Computed values

RPBE//rev-vdW-DF2 run on reaction H2* → 2 H* on Al/Sc-terminated Al3Sc(111) precovered with 16.4 Al per nm², 1.16 nm² of surface per periodic cell (remark: not checked against measurements; the surface itself rearranges) finished: ΔEr (each adsorbed species calculated separately) = -0.54 eV
RPBE//r²SCAN+rVV10 run on bare Rh(111) following chlorine adsorption, 12.1 × 10¹⁴ cm⁻² Cl added, reaction HCl(g) → Cl(surface) + 1/2 H2(g), simulation cell with a 0.75 nm² cross-section parallel to the surface (remark: r2SCAN+rVV10 missed its lab check; a rebuilt layer, which a real surface needn't reach; r2SCAN+rVV10's magnetism here may be an artefact) finished: mean differential reaction energy over the range from zero to this coverage = -0.04 eV
binary-encounter-Bethe (BEB) theory on G0W0 levels//ωB97X-D3(BJ) run on gaseous PhCF3, name: trifluoromethylbenzene (remark: this method missed its lab check) finished: maximum total electron ionization cross section σ_max = 17.7 Å²
LAK on r²SCAN geometries run on a-In–Ga–Zn–O with cation ratio In:Ga:Zn = 1:1:2, Zn atom (bonded to 3 O and 1 H; to 4 O without the defect; 1.71 Å from the defect) at an O vacancy holding one H (charge -1; as H on metal; the missing O was bonded to 1 In and 3 Zn; nearest metals Zn at 1.7 Å, In at 1.8 Å, Zn at 2.2 Å, Zn at 2.5 Å and Zn at 3.5 Å) (remark: such values missed their lab check; a learned potential made the glass; it may ionize in a larger cell; metals trap two of the electrons, and in HSE06 such forms are almost never as stable as charge +1) finished: ⁶⁷Zn NMR quadrupolar coupling parameter C_Q = 30.4 MHz
r²SCAN molecular dynamics run on α-cristobalite SiO2(101) with 4.9 nm⁻² of single (non-geminal) silanols and 0.6 nm⁻² of added HF, recoil ejection of SiF from the surface, 27.94 eV of recoil energy imparted along the outward normal to the entire SiF moiety, attached via 3 Si–O bonds with its Si lying 3.13 Å beneath the topmost atom, 1.63 nm² simulation cell, 0 K, single run finished: vertical displacement of SiF at 5.08 fs = 0.53 Å, vertical displacement of SiF at 10.34 fs = 1.03 Å, vertical displacement of SiF at 16.95 fs = 1.56 Å, vertical displacement of SiF at 24.15 fs = 2.05 Å, vertical displacement of SiF at 32.2 fs = 2.53 Å, vertical displacement of SiF at 41.64 fs = 3.03 Å
DFT-r2SCAN run on gallium zinc oxide (amorphous, 1 Ga per 1 Zn), O atom (bonded to 2 Ga and 2 Zn; 3.12 Å from the defect) (the lower in coupling of 2 such) at an O vacancy holding two H (charge 0; as two H on metals; the missing O was bonded to 2 Ga and 1 Zn; nearest metals Ga at 1.8 Å, Ga at 1.9 Å, Zn at 2.4 Å, Zn at 2.6 Å and Ga at 3.4 Å) (remark: such values missed their lab check; a learned potential made the glass; includes a lasting rearrangement of the glass; the sign means little, as η is near 1) finished: ¹⁷O quadrupolar coupling constant C_Q = -2.92 MHz, quadrupolar asymmetry = 0.92
PBEsol on HSE06 geometries run on m-zirconium oxide, Cl_O-H_i complex, charge -1, spin 1/2, on the O site with 3 Zr at a mean 2.09 Å, about C1 symmetry, nucleus: Zr with 6 O at 2.12 to 2.30 Å and 1 Cl at 2.47 Å, with the most spin finished: site spin magnetisation (Voronoi-cell integration) = 0.314 electrons
HSE06-D3(BJ)//r²SCAN+rVV10 run on β-Si3N4(0001) with 6.0 Cl and 6.0 NH per nm², etch step (*N)2SiCl2 + HCl(g) → (*N)SiCl3 + *NH (HCl breaking the Si-N back bond; once the site has reacted with 1 HCl; the site also has a dative bond to *NH2), 1.50 nm² cell (remark: one edge is a state of the slab's back; other bonds change too; the saddle covers only a later part of the step) finished: calculated band gap of the thin slab at the transition state, including surface states = 4.93 eV
binary-encounter-Bethe (BEB) theory on G0W0 levels//ωB97X-D3(BJ) run on gaseous TiF4(NCMe), name: (acetonitrile)tetrafluorotitanium (remark: not checked against measurements) finished: maximum total electron ionization cross section σ_max = 14.0 Å², position of the maximum in the electron ionisation cross-section = 102 eV
ωB97M-V/C-PCM//B3LYP-D4 run on Zr–O bond cleavage in ZrF3-OZr(OH)3 (a cluster model of ZrO2) by H2O2 in aqueous solution with the reagent's O–O bond left intact, 3 additional explicit water molecules, 1 M etchant, pathway in which the metal first binds the incoming group (remark: this method missed its lab check; the metal has fewer neighbors than in many solids, so may react far more easily than its film; the metal may hold too few waters; ωB97M-V's barriers on metals are below measured ones; forms with a further bridge, which can be much lower, were left out) finished: activation free energy at 25 °C (largest rise from the reactants or any earlier minimum) = 64.0 kJ/mol, log10 of the reaction rate per bond in 1/s from the Eyring equation at 25 °C with 1 M etchant = 1.6
HSE06 on r²SCAN geometries run on amorphous Ga-Zn oxide (Ga:Zn = 1:5), Ga atom (neighbours O at 1.83, 1.83 and 1.85 Å; H at 1.61 Å; nearest metal Zn at 2.89 Å; 1.61 Å from the defect) at an O vacancy holding two H (charge +2; as one H on metal and a hydroxyl; the missing O was bonded to 1 Ga and 3 Zn; nearest metals Ga at 1.8 Å, Zn at 1.9 Å, Zn at 2.5 Å, Ga at 3.2 Å and Zn at 3.2 Å) (remark: such values missed their lab check; a learned potential made the glass; the sign means little, as η is near 1) finished: gallium-71 quadrupolar coupling C_Q = 13.9 MHz, quadrupolar asymmetry = 0.90
DFT-PBEsol run on supported Mg_3 cluster on θ-TaN(0001) terminated by a complete NH layer at the next N positions (remark: an idealized termination; the same calculation in r2SCAN+rVV10 missed its lab check; reactions weren't searched for, so a lower one may exist) finished: energy of the surface-bond-breaking configuration relative to the lowest-energy intact configuration = -1.34 eV